Calculated properties

## cobalt oxide CoO (#160), biaxial ε$_∥$ = -3%, (0001) plane
GGA-PBEsol results
remark: doubtful: the cells may differ in a second way, such as a distortion that only some of them made, so their differences needn't come from the stated change
net magnetic moment: 0.02 μB/atom

## GaIn$_3$SbAs$_3$ (#25), biaxial ε$_∥$ = -1%, (001) plane
PET-OMat-S+D3(BJ) (machine-learned potential) results
energy relative to the unstrained cell: 1.281 meV/atom
mean in-plane stress, positive in tension: -0.709 GPa